Computed values

[PET-OMat-S (machine-learned potential)] FeAlCa6O2 (space group Fm-3m): mean atomic volume = 22.9 Å³ per atom
[MS0] Mo2HfO8 (space group P-3m1), two-dimensional structure, 1L: CBM depth below vacuum = 5.35 eV